Q: What does DFT-HSE06 give for a S substitutional on O next to an Al substitutional on Hf in monoclinic hafnia (charge 0, spin 1/2, on the O site with 3 Hf at a mean 2.08 Å, about C1 symmetry, nucleus: Hf with 6 O at 2.04 to 2.24 Å and 1 S at 2.71 Å, 2.71 Å from the atom with the most spin) (remark: this charge is never the stable one; the isotropic part lacks core polarization)?
A: The ¹⁷⁷Hf Fermi contact hyperfine interaction is 38.7 MHz and the ¹⁷⁷Hf anisotropic hyperfine parameter b (A∥ = a + 2b) is 7.78 MHz.